Computed values

Task: estimate the rev-vdW-DF2 result for solid Ca(C9H10BN6)2 (C9H10BN6 has SMILES c1cnn([BH-](n2cccn2)n2cccn2)c1) (molecular solid, P21/c, 4 f.u. per primitive cell, assumed isostructural with the strontium analogue) (remark: this method missed its lab check on differences between like compounds; this functional's sublimation energies depend on the pseudopotentials).
Answer: static energy of sublimation ΔE_sub, phonons and molecular vibrations excluded 156.3 kJ mol⁻¹, enthalpy of sublimation at 298 K, estimated as the static sublimation energy minus 2RT 151.4 kJ mol⁻¹, intermolecular cohesive energy (molecules fixed in their crystal conformation) 166.7 kJ mol⁻¹ and negative of the monomer deformation energy in the crystal (−E_def) -10.4 kJ mol⁻¹

Task: estimate the r2SCAN+rVV10//rev-vdW-DF2 result for solid Zr(C12H17)(C7H7) (C12H17 has SMILES C=C[CH-]C1=CCC2CC1C2(C)C, C7H7 has SMILES C1=CC=C[CH-]C=C1) (molecular crystal, space group P212121, 4 formula units per primitive cell, an ordered model of a disordered crystal) (remark: the same calculation in rev-vdW-DF2 missed its lab check on differences between like compounds).
Answer: static energy of sublimation ΔE_sub, phonons and molecular vibrations excluded 129.2 kJ mol⁻¹ and enthalpy of sublimation at 298 K, estimated as the static sublimation energy minus 2RT 124.2 kJ mol⁻¹

Task: estimate the r2SCAN-D4//rev-vdW-DF2 result for solid Os(acac)3 (molecular crystal, space group P21/c, 4 formula units per primitive cell, hypothetical packing copied from the Ru analogue, an ordered model of a disordered crystal) (remark: the same calculation in rev-vdW-DF2 missed its lab check on differences between like compounds).
Answer: static energy of sublimation ΔE_sub, phonons and molecular vibrations excluded 136.9 kJ mol⁻¹, enthalpy of sublimation at 298 K, estimated as the static sublimation energy minus 2RT 131.9 kJ mol⁻¹ and dispersion component (D4) of the static energy of sublimation 83.0 kJ mol⁻¹

Q: What does PBE0-D4//rev-vdW-DF2 give for solid Rh(C5H6ClO2)3 (C5H6ClO2 has SMILES CC(=O)C(Cl)=C(C)[O-]) (molecular solid, C2/c, 2 f.u. per primitive cell, assumed isostructural with the iron analogue) (remark: the same calculation in rev-vdW-DF2 missed its lab check on differences between like compounds)?
A: The static energy of sublimation ΔE_sub, phonons and molecular vibrations excluded is 130.3 kJ mol⁻¹, the enthalpy of sublimation at 298 K, estimated as the static sublimation energy minus 2RT is 125.4 kJ mol⁻¹ and the dispersion component (D4) of the static energy of sublimation is 160.6 kJ mol⁻¹.

Task: estimate the PBE0-D4//rev-vdW-DF2 result for solid Ti(C11H19O4)2(NEt2)2 (C11H19O4 has SMILES CC(C)(C)OC(=O)C=C([O-])OC(C)(C)C) (molecular crystal, P-1, Z = 4 (primitive cell), ordered model of the disordered structure) (remark: the same calculation in rev-vdW-DF2 missed its lab check on differences between like compounds).
Answer: static energy of sublimation ΔE_sub, phonons and molecular vibrations excluded 130.1 kJ mol⁻¹, enthalpy of sublimation at 298 K, estimated as the static sublimation energy minus 2RT 125.2 kJ mol⁻¹ and dispersion component (D4) of the static energy of sublimation 158.0 kJ mol⁻¹

Q: What does r2SCAN+rVV10//rev-vdW-DF2 give for solid-state SiF4 (hypothetical molecular solid isotypic with the germanium analogue, I-43m, Z(primitive) = 1) (remark: the same calculation in rev-vdW-DF2 missed its lab check on differences between like compounds)?
A: The static energy of sublimation ΔE_sub, phonons and molecular vibrations excluded is 42.0 kJ mol⁻¹ and the Δ_subH at 298 K is 37.2 kJ mol⁻¹.

Task: estimate the r2SCAN+rVV10//rev-vdW-DF2 result for the sublimation Sn2(OiPr)2Cl2(s) → Sn2(OiPr)2Cl2(g) (molecular crystal, SG P21/c, 2 f.u./primitive cell) (remark: the same calculation in rev-vdW-DF2 missed its lab check on differences between like compounds; the molecule's bonding changes as it leaves the crystal).
Answer: static energy of sublimation ΔE_sub, phonons and molecular vibrations excluded 142.0 kJ mol⁻¹ and Δ_subH at 298 K 137.4 kJ mol⁻¹

Q: What does r2SCAN-D4//rev-vdW-DF2 give for solid Hf(C6H6NO)2(NMe2)2 (C6H6NO has SMILES Cc1cccc([O-])n1) (molecular solid, P-1, 2 f.u. per primitive cell, assumed isostructural with the titanium analogue) (remark: the same calculation in rev-vdW-DF2 missed its lab check on differences between like compounds)?
A: The static energy of sublimation ΔE_sub, phonons and molecular vibrations excluded is 121.8 kJ mol⁻¹, the enthalpy of sublimation at 298 K, estimated as the static sublimation energy minus 2RT is 116.9 kJ mol⁻¹ and the dispersion component (D4) of the static energy of sublimation is 78.7 kJ mol⁻¹.

Q: What does rev-vdW-DF2 give for solid Ru(C5Me5)(S2CNMe2)(CO) (molecular crystal, space group P-1, 4 formula units per primitive cell) (remark: this method missed its lab check on differences between like compounds; this functional's sublimation energies depend on the pseudopotentials)?
A: The static energy of sublimation ΔE_sub, phonons and molecular vibrations excluded is 135.1 kJ mol⁻¹, the enthalpy of sublimation at 298 K, estimated as the static sublimation energy minus 2RT is 130.2 kJ mol⁻¹, the intermolecular cohesive energy (molecules fixed in their crystal conformation) is 141.3 kJ mol⁻¹ and the negative of the monomer deformation energy in the crystal (−E_def) is -6.2 kJ mol⁻¹.

Task: estimate the r2SCAN-D4//rev-vdW-DF2 result for Al(C2H7N)H3(s) (C2H7N = CNC in SMILES notation) (molecular crystal, SG P21/c, 4 f.u./primitive cell) (remark: the same calculation in rev-vdW-DF2 missed its lab check on differences between like compounds).
Answer: static energy of sublimation ΔE_sub, phonons and molecular vibrations excluded 89.3 kJ mol⁻¹, Δ_subH at 298 K 83.4 kJ mol⁻¹ and dispersion component (D4) of the static energy of sublimation 23.9 kJ mol⁻¹

Q: What does rev-vdW-DF2 give for the sublimation 1/3 Sn3(Me)6S3(s) → SnC2H6S(g) (molecular crystal, SG P21/c, 8 f.u./primitive cell) (remark: this method missed its lab check on differences between like compounds; this functional's sublimation energies depend on the pseudopotentials)?
A: The static energy of sublimation ΔE_sub, phonons and molecular vibrations excluded is 205.8 kJ mol⁻¹ and the enthalpy of sublimation at 298 K, estimated as the static sublimation energy minus 2RT is 200.9 kJ mol⁻¹.

Task: estimate the r2SCAN-D4//rev-vdW-DF2 result for solid Zn4(C4H10NO)3(OMe)(Me)4 (C4H10NO has SMILES CCN([O-])CC) (molecular crystal, space group R3, 1 formula unit per primitive cell) (remark: the same calculation in rev-vdW-DF2 missed its lab check on differences between like compounds).
Answer: static energy of sublimation ΔE_sub, phonons and molecular vibrations excluded 128.3 kJ mol⁻¹, Δ_subH at 298 K 125.0 kJ mol⁻¹ and dispersion component (D4) of the static energy of sublimation 90.0 kJ mol⁻¹

Task: estimate the r2SCAN-D4//rev-vdW-DF2 result for the sublimation of CrO2F2 (4-formula-unit primitive cell of the layered P21/c crystal) (remark: the same calculation in rev-vdW-DF2 missed its lab check on differences between like compounds; the volume may be wrong, to judge by measurements; the crystal's bond lengths may be wrong, to judge by measurements).
Answer: static energy of sublimation ΔE_sub, phonons and molecular vibrations excluded 39.0 kJ mol⁻¹, Δ_subH at 298 K 34.0 kJ mol⁻¹ and dispersion component (D4) of the static energy of sublimation 22.3 kJ mol⁻¹

Task: estimate the r2SCAN+rVV10//rev-vdW-DF2 result for solid Zr(C14H20NSi2)(NMe2) (C14H20NSi2 has SMILES C[Si](C)([N-][Si](C)(C)[c-]1cccc1)[c-]1cccc1) (molecular crystal, SG P21/c, 4 f.u./primitive cell) (remark: the same calculation in rev-vdW-DF2 missed its lab check on differences between like compounds).
Answer: static energy of sublimation ΔE_sub, phonons and molecular vibrations excluded 123.1 kJ mol⁻¹ and enthalpy of sublimation at 298 K, estimated as the static sublimation energy minus 2RT 118.1 kJ mol⁻¹

Q: What does rev-vdW-DF2 give for solid C6H16Cl2GeN2 (SMILES CN(C)CC[N+](C)(C)[Ge-]([Cl])[Cl]) (molecular crystal, SG P21/c, 4 f.u./primitive cell) (remark: this method missed its lab check on differences between like compounds; this functional's sublimation energies depend on the pseudopotentials)?
A: The static energy of sublimation ΔE_sub, phonons and molecular vibrations excluded is 122.0 kJ mol⁻¹, the enthalpy of sublimation at 298 K, estimated as the static sublimation energy minus 2RT is 117.0 kJ mol⁻¹, the intermolecular cohesive energy (molecules fixed in their crystal conformation) is 146.7 kJ mol⁻¹ and the negative of the monomer deformation energy in the crystal (−E_def) is -24.8 kJ mol⁻¹.

Q: What does r2SCAN-D4//rev-vdW-DF2 give for solid Ga(C10H18NO2)2Cl (C10H18NO2 has SMILES CCOCCCN=C(C)C=C(C)[O-]) (molecular crystal, space group P21/c, 4 formula units per primitive cell) (remark: the same calculation in rev-vdW-DF2 missed its lab check on differences between like compounds)?
A: The static energy of sublimation ΔE_sub, phonons and molecular vibrations excluded is 165.4 kJ mol⁻¹, the enthalpy of sublimation at 298 K, estimated as the static sublimation energy minus 2RT is 160.5 kJ mol⁻¹ and the dispersion component (D4) of the static energy of sublimation is 102.3 kJ mol⁻¹.

Task: estimate the r2SCAN-D4//rev-vdW-DF2 result for the sublimation 1/4 Cu4(C3H9O3P)4(O2CCF3)4(s) → CuC5F3H9O5P(g) (C3H9O3P has SMILES COP(OC)OC) (molecular crystal, P-1, Z = 2 (primitive cell), ordered model of the disordered structure) (remark: the same calculation in rev-vdW-DF2 missed its lab check on differences between like compounds).
Answer: static energy of sublimation ΔE_sub, phonons and molecular vibrations excluded 156.2 kJ mol⁻¹ and Δ_subH at 298 K 151.7 kJ mol⁻¹

Task: estimate the r2SCAN+rVV10//rev-vdW-DF2 result for solid Cu(C13H17N2)2 (C13H17N2 has SMILES CCN=C(C)C=C([N-]C)c1ccccc1) (molecular crystal, SG P-1, 2 f.u./primitive cell) (remark: the same calculation in rev-vdW-DF2 missed its lab check on differences between like compounds).
Answer: static energy of sublimation ΔE_sub, phonons and molecular vibrations excluded 170.0 kJ mol⁻¹ and enthalpy of sublimation at 298 K, estimated as the static sublimation energy minus 2RT 165.1 kJ mol⁻¹

Task: estimate the PBE0-D4//rev-vdW-DF2 result for solid Zr(C11H23N2)(C5Me5)(Me)2 (C11H23N2 has SMILES CCN=C([N-]C(C)(C)C)C(C)(C)C) (molecular crystal, P21/c, Z = 4 (primitive cell), ordered model of the disordered structure) (remark: the same calculation in rev-vdW-DF2 missed its lab check on differences between like compounds).
Answer: static energy of sublimation ΔE_sub, phonons and molecular vibrations excluded 107.7 kJ mol⁻¹, enthalpy of sublimation at 298 K, estimated as the static sublimation energy minus 2RT 102.8 kJ mol⁻¹ and dispersion component (D4) of the static energy of sublimation 125.3 kJ mol⁻¹

Task: estimate the rev-vdW-DF2 result for the sublimation 1/2 Cu2(C14H25N2O)2(s) → CuC14H25N2O(g) (C14H25N2O has SMILES COC(=NC1CCCCC1)[N-]C1CCCCC1) (molecular crystal, SG P21/c, 2 f.u./primitive cell) (remark: this method missed its lab check on differences between like compounds; this functional's sublimation energies depend on the pseudopotentials).
Answer: static energy of sublimation ΔE_sub, phonons and molecular vibrations excluded 337.5 kJ mol⁻¹ and Δ_subH at 298 K 331.6 kJ mol⁻¹

Q: What does r2SCAN-D4//rev-vdW-DF2 give for solid Y(C5HMe4)3 (C5HMe4 has SMILES Cc1c(C)c(C)[cH-]c1C) (molecular crystal, SG R-3, 2 f.u./primitive cell) (remark: the same calculation in rev-vdW-DF2 missed its lab check on differences between like compounds)?
A: The static energy of sublimation ΔE_sub, phonons and molecular vibrations excluded is 133.2 kJ mol⁻¹, the Δ_subH at 298 K is 128.9 kJ mol⁻¹ and the dispersion component (D4) of the static energy of sublimation is 90.7 kJ mol⁻¹.

Q: What does r2SCAN-D4//rev-vdW-DF2 give for the sublimation 1/3 Cu3(C5H4F3N2)3(s) → CuC5F3H4N2(g) (C5H4F3N2 has SMILES Cc1cc(C(F)(F)F)n[n-]1) (molecular crystal, space group Cc, 2 formula units per primitive cell) (remark: the same calculation in rev-vdW-DF2 missed its lab check on differences between like compounds)?
A: The static energy of sublimation ΔE_sub, phonons and molecular vibrations excluded is 346.9 kJ mol⁻¹ and the enthalpy of sublimation at 298 K, estimated as the static sublimation energy minus 2RT is 342.0 kJ mol⁻¹.

Q: What does PBE0-D4//rev-vdW-DF2 give for the sublimation reaction 1/2 Al2I6(s) = AlI3(g) (molecular crystal, SG P21/c, 2 f.u./primitive cell) (remark: the same calculation in rev-vdW-DF2 missed its lab check on differences between like compounds)?
A: The static energy of sublimation ΔE_sub, phonons and molecular vibrations excluded is 130.3 kJ mol⁻¹ and the Δ_subH at 298 K is 125.5 kJ mol⁻¹.

Task: estimate the rev-vdW-DF2 result for solid Co(C6H12N3S2)3 (C6H12N3S2 has SMILES CN(C)C(=S)N=C([S-])N(C)C) (molecular crystal, space group Pca21, 4 formula units per primitive cell) (remark: this method missed its lab check on differences between like compounds; this functional's sublimation energies depend on the pseudopotentials).
Answer: static energy of sublimation ΔE_sub, phonons and molecular vibrations excluded 238.6 kJ mol⁻¹, Δ_subH at 298 K 231.5 kJ mol⁻¹, intermolecular cohesive energy (molecules fixed in their crystal conformation) 255.6 kJ mol⁻¹ and negative of the monomer deformation energy in the crystal (−E_def) -17.0 kJ mol⁻¹

Task: estimate the r2SCAN+rVV10//rev-vdW-DF2 result for the sublimation 1/2 Zn2(C10H24N3O)2(Et)2(s) → ZnC12H29N3O(g) (C10H24N3O has SMILES CN(C)CC([O-])(CN(C)C)CN(C)C) (molecular solid, space group: P-1, formula units per primitive cell: 1) (remark: the same calculation in rev-vdW-DF2 missed its lab check on differences between like compounds).
Answer: static energy of sublimation ΔE_sub, phonons and molecular vibrations excluded 148.1 kJ mol⁻¹ and Δ_subH at 298 K 143.9 kJ mol⁻¹

Task: estimate the PBE0-D4//rev-vdW-DF2 result for solid Ba(C14H23)2(thf) (C14H23 has SMILES CC(C)c1cc(C(C)C)c(C(C)C)[cH-]1) (molecular solid, C2/c, 2 f.u. per primitive cell, assumed isostructural with the strontium analogue) (remark: the same calculation in rev-vdW-DF2 missed its lab check on differences between like compounds).
Answer: static energy of sublimation ΔE_sub, phonons and molecular vibrations excluded 156.5 kJ mol⁻¹, enthalpy of sublimation at 298 K, estimated as the static sublimation energy minus 2RT 151.6 kJ mol⁻¹ and dispersion component (D4) of the static energy of sublimation 167.9 kJ mol⁻¹

Task: estimate the rev-vdW-DF2 result for solid Ir(C5Me5)(cod) (molecular solid, P21/c, 4 f.u. per primitive cell, assumed isostructural with the cobalt analogue) (remark: this method missed its lab check on differences between like compounds; this functional's sublimation energies depend on the pseudopotentials).
Answer: static energy of sublimation ΔE_sub, phonons and molecular vibrations excluded 112.6 kJ mol⁻¹, enthalpy of sublimation at 298 K, estimated as the static sublimation energy minus 2RT 107.7 kJ mol⁻¹, intermolecular cohesive energy (molecules fixed in their crystal conformation) 115.1 kJ mol⁻¹ and negative of the monomer deformation energy in the crystal (−E_def) -2.5 kJ mol⁻¹

Q: What does r2SCAN+rVV10//rev-vdW-DF2 give for solid Li2(diglyme)(hfac)2(H2O) (molecular crystal, space group P-1, 2 formula units per primitive cell, an ordered model of a disordered crystal) (remark: the same calculation in rev-vdW-DF2 missed its lab check on differences between like compounds)?
A: The static energy of sublimation ΔE_sub, phonons and molecular vibrations excluded is 199.4 kJ mol⁻¹ and the enthalpy of sublimation at 298 K, estimated as the static sublimation energy minus 2RT is 194.4 kJ mol⁻¹.

Task: estimate the rev-vdW-DF2 result for the sublimation 1/2 In2(C2H7N2)2(Me)4(s) → InC4H13N2(g) (C2H7N2 has SMILES CN(C)[NH-]) (hypothetical molecular solid isotypic with the gallium analogue, P-1, Z(primitive) = 1) (remark: this method missed its lab check on differences between like compounds; the real compound may be bridged, and far less volatile; this functional's sublimation energies depend on the pseudopotentials).
Answer: static energy of sublimation ΔE_sub, phonons and molecular vibrations excluded 143.8 kJ mol⁻¹ and Δ_subH at 298 K 136.0 kJ mol⁻¹

Task: estimate the PBE0-D4//rev-vdW-DF2 result for the sublimation In2(C7H17N2O)2(Me)4(s) → In2(C7H17N2O)2(Me)4(g) (C7H17N2O has SMILES CN(C)CC([O-])CN(C)C) (molecular crystal, space group P-1, 1 formula unit per primitive cell, an ordered model of a disordered crystal) (remark: the same calculation in rev-vdW-DF2 missed its lab check on differences between like compounds).
Answer: static energy of sublimation ΔE_sub, phonons and molecular vibrations excluded 117.1 kJ mol⁻¹, Δ_subH at 298 K 114.9 kJ mol⁻¹ and dispersion component (D4) of the static energy of sublimation 138.9 kJ mol⁻¹

Task: estimate the r2SCAN-D4//rev-vdW-DF2 result for the sublimation Zr2(C6H15NSi)2(NMe2)4(s) → Zr2(C6H15NSi)2(NMe2)4(g) (C6H15NSi has SMILES CC(C)(C)[Si](C)(C)[N-2]) (molecular crystal, space group P21/c, 2 formula units per primitive cell) (remark: the same calculation in rev-vdW-DF2 missed its lab check on differences between like compounds).
Answer: static energy of sublimation ΔE_sub, phonons and molecular vibrations excluded 136.5 kJ mol⁻¹, Δ_subH at 298 K 133.4 kJ mol⁻¹ and dispersion component (D4) of the static energy of sublimation 97.6 kJ mol⁻¹

Task: estimate the r2SCAN-D4//rev-vdW-DF2 result for the sublimation 1/2 Al2(NHtBu)2(NMe2)4(s) → AlC8H22N3(g) (molecular crystal, space group P21/c, 2 formula units per primitive cell) (remark: the same calculation in rev-vdW-DF2 missed its lab check on differences between like compounds).
Answer: static energy of sublimation ΔE_sub, phonons and molecular vibrations excluded 186.8 kJ mol⁻¹ and enthalpy of sublimation at 298 K, estimated as the static sublimation energy minus 2RT 181.9 kJ mol⁻¹